Pnnm InS(100) on P-3m1 CaI2(0001), fit 2 | r2SCAN+rVV10 | work of interfacial separation 0.0968 J/m2 | d_min (film–substrate) 3.62 Å | interfacial dipole 0.0625 eV
InF3 (0001)/CaF2 (111) | r2SCAN+rVV10 | work of interfacial separation 0.593 J/m2 | d_min (film–substrate) 2.03 Å | interfacial dipole 0.638 eV
Fm-3m TiN(100) on F-43m InP(100) | r2SCAN+rVV10 (remark: this method failed a lab check: work of separation) | work of interfacial separation 1.07 J/m2
ScPd3 (100)/PrScO3 (101), lattice match 3 | r2SCAN+rVV10 (remark: this method failed a lab check: work of separation) | work of interfacial separation 2.40 J/m2
RuAl (100)/InSe (0001) (P63/mmc) | r2SCAN+rVV10 (remark: this method failed a lab check: work of separation) | work of interfacial separation 1.85 J/m2
cubic CdSe (110)/Ba2ZrO4 (001) | r2SCAN+rVV10 | work of interfacial separation 0.576 J/m2 | d_min (film–substrate) 2.18 Å | interfacial dipole 2.06 eV
Li3NbO4 (100)/monoclinic Ga2O3 (100) | r2SCAN+rVV10 | work of interfacial separation 1.70 J/m2 | d_min (film–substrate) 1.96 Å | interfacial dipole -1.02 eV
P63/mmc MoSe2(0001) on P-3m1 BaMg2As2(0001) | r2SCAN+rVV10 | work of interfacial separation 0.435 J/m2 | d_min (film–substrate) 2.92 Å | interfacial dipole 0.354 eV